First-principles data

1. BaCaZr2O6 (Imm2): GGA-PBEsol longest distance from Zr to its first shell of neighbours 2.123 Å
2. ZrPtS4 (#10), ε_[010] = +3%, uniaxial: PBE+D3(BJ) longest distance from Zr to its first shell of neighbours 2.569 Å, mean transverse strain -0.964 %
3. BaZrTe6 (#38): PBE+D3(BJ) longest distance from Zr to its first shell of neighbours 3.195 Å
4. ZrTiSi2 (Pmmm): GGA-PBEsol longest distance from Zr to its first shell of neighbours 2.910 Å
5. ordered Hf0.25Zr0.25Ti0.5Si2 (#8), at 4 gigapascals: GGA-PBE longest distance from Zr to its first shell of neighbours 2.983 Å, change in volume -2.916 %
6. ordered Ba0.5Sr0.5ZrO3 (#38): DFT-LDA longest distance from Zr to its first shell of neighbours 2.094 Å
7. monoclinic ZrO2 (P21/c), +1.5% uniaxial strain along [010]: GGA-PBEsol longest distance from Zr to its first shell of neighbours 2.259 Å, mean transverse strain -0.696 %
8. ordered Zr0.5Ti0.5O2 (#18), (010) plane strained biaxially by -0.5%: GGA-PBE longest distance from Zr to its first shell of neighbours 2.224 Å, strain normal to the (010) plane 0.449 %
9. ZrTi2PtSi4 (#6), ε_[010] = +1.5%, uniaxial: GGA-PBE longest distance from Zr to its first shell of neighbours 2.717 Å, mean transverse strain -0.630 %
10. ZrW2Mo (P2/m), at 10 GPa: GGA-PBE longest distance from Zr to its first shell of neighbours 2.796 Å, change in volume -4.130 %
11. ordered Hf0.25Zr0.25Ti0.5O2 (#6), ε_[001] = +1%, uniaxial: GGA-PBEsol longest distance from Zr to its first shell of neighbours 2.123 Å, mean transverse strain -0.421 %
12. Zr2Mo5CrN8 (P2/m), +1.2% biaxial strain in the (001) plane: GGA-PBEsol longest distance from Zr to its first shell of neighbours 2.272 Å, strain normal to the (001) plane -0.589 %